Computed values

* ligand-exchange pathway from HfF₄ + SiH₂I₂ to HfF₃I + SiH₂FI in the gas phase: ωB97M-V//ωB97X-D3(BJ) Eckart tunneling factor at the highest transition state (100 °C) 1, Eckart tunneling factor at the highest transition state (200 °C) 1, Eckart tunneling factor at the highest transition state (300 °C) 1, Eckart tunneling factor at the highest transition state (400 °C) 1
* the gas-phase protolysis Sn(CH3O)3(CH3) + CH3OH → Sn(CH3O)4 + CH4: ωB97M-V//ωB97X-D3(BJ) Eckart tunneling factor at the highest transition state (100 °C) 5.6, Eckart tunneling factor at the highest transition state (200 °C) 2.6, Eckart tunneling factor at the highest transition state (300 °C) 1.9, Eckart tunneling factor at the highest transition state (400 °C) 1.5
* gas-phase oxidative addition of Si₂H₆ to RhH(CO)₃ to form RhH(SiH₃)₂(CO)₃: ωB97M-V//ωB97X-D3(BJ) Eckart tunneling factor at the highest transition state (100 °C) 1, Eckart tunneling factor at the highest transition state (200 °C) 1, Eckart tunneling factor at the highest transition state (300 °C) 1, Eckart tunneling factor at the highest transition state (400 °C) 1
* gas-phase abstraction Pt(acac)2 + Cl → Pt(CH₃C(O)CHC(CH₂)O)(acac) + HCl, acac: acetylacetonate: ωB97M-V//ωB97X-D3(BJ) Eckart tunneling factor at the highest transition state (100 °C) 1, Eckart tunneling factor at the highest transition state (200 °C) 1, Eckart tunneling factor at the highest transition state (300 °C) 1, Eckart tunneling factor at the highest transition state (400 °C) 1
* gas-phase abstraction Rh(MeCp)(chd) + Cl → Rh(cyclo[C(CH2)CHCHCHCH])(chd) + HCl, chd: 1,3-cyclohexadiene: ωB97M-V//ωB97X-D3(BJ) Eckart tunneling factor at the highest transition state (100 °C) 1, Eckart tunneling factor at the highest transition state (200 °C) 1, Eckart tunneling factor at the highest transition state (300 °C) 1, Eckart tunneling factor at the highest transition state (400 °C) 1
* gas-phase conversion of WOF₃I to WOF₂I₂ via protonolysis by HI with release of HF: ωB97M-V//ωB97X-D3(BJ) Eckart tunneling factor at the highest transition state (100 °C) 1.3, Eckart tunneling factor at the highest transition state (200 °C) 1.2, Eckart tunneling factor at the highest transition state (300 °C) 1.1, Eckart tunneling factor at the highest transition state (400 °C) 1.1
* gas-phase conversion of ZrF₄ to ZrBrF₃ via protonolysis by HBr with release of HF: ωB97M-V//ωB97X-D3(BJ) Eckart tunneling factor at the highest transition state (100 °C) 1, Eckart tunneling factor at the highest transition state (200 °C) 1, Eckart tunneling factor at the highest transition state (300 °C) 1, Eckart tunneling factor at the highest transition state (400 °C) 1
* gas-phase protolysis Pt(CH3)2CpI + HI → Pt(CH3)CpI2 + CH4: ωB97M-V//ωB97X-D3(BJ) Eckart tunneling factor at the highest transition state (100 °C) 2, Eckart tunneling factor at the highest transition state (200 °C) 1.5, Eckart tunneling factor at the highest transition state (300 °C) 1.3, Eckart tunneling factor at the highest transition state (400 °C) 1.2